compound	symmetry	system	theory	remark	result
sphalerite zinc monoselenide	-	V$_{\mathrm{Zn}}$, M$_{tot}$ = 1 μ_B at q = -1, M$_{tot}$ = 0 μ_B at q = -2	r²SCAN + one-dimensional multiphonon theory with HSE06 coupling	from an extrapolated curve; other routes probably dominate; such values missed their lab check badly, and real capture can be far faster	σ$_{p}$ (direct multiphonon, 300 K, q = -2) 5.3e-17 cm²
4H-carborundum	P6$_{3}$mc	C$_{\mathrm{Si}}$-F$_{\mathrm{i}}$ complex, Si(h) site, total magnetization 0 μ_B (q = +1) and 1 μ_B (q = 0)	DD-r²SCAN + one-dimensional multiphonon theory with HSE06 coupling	one charge is never the lowest (negative U); from an extrapolated curve; other routes probably dominate; such values missed their lab check badly, and real capture can be far faster	direct multiphonon electron capture cross-section at room temperature, charge state +1 1.2e-16 cm²
beta-Ga2O3	C2/m	C on O's site next to interstitial H, on the O site with 3 Ga neighbours at a mean 1.91 Å, net spin 1 μB at charge +2 and 0 μB at charge +1, in a metastable form at charge +1	DD-r²SCAN + one-dimensional multiphonon theory with HSE06 coupling	it has rearranged away from the named sites; one charge is never the lowest (negative U); other routes probably dominate; such values missed their lab check badly, and real capture can be far faster	direct multiphonon electron capture cross-section at room temperature, charge state +2 1.7e-15 cm²
θ-aluminum(III) oxide	-	V$_{\mathrm{Al}}$, at the Al site with 4 O neighbors (average distance 1.77 Å), spin moment 2 μB in the -1 charge state and 1 μB in the -2 charge state, with the -2 charge state in a metastable structure	DD-r²SCAN + one-dimensional multiphonon theory with HSE06 coupling	from an extrapolated curve; other routes probably dominate; such values missed their lab check badly, and real capture can be far faster	σ$_{p}$ (direct multiphonon, 300 K, q = -2) 3.8e-19 cm²